Simulation summary

We ran RPBE at r2SCAN's lattice on the Va(Cd)–H(i) complex in zinc-blende CdTe (charge -1, C3v symmetry) and found that its H-Te bond distance at the defect in the 64-site cell with one k-point is 1.681 angstrom.